First-principles data

formula; symmetry; method; result
C₉H₇N₃; P1̄, triclinic; r2SCAN+rVV10; "effective hole mass along a direction 4° from the a axis 3.4 m0; valence-band hole effective mass at an angle of 13° to c 10 m0; hole effective mass m_h* at 13° from the b* axis 17 m0"
YScSe₂; R3m, rhombohedral; r2SCAN; "spectral width of the hyperbolic regime 0.00 eV; average interband ε₂ between 800 and 2500 nm 39"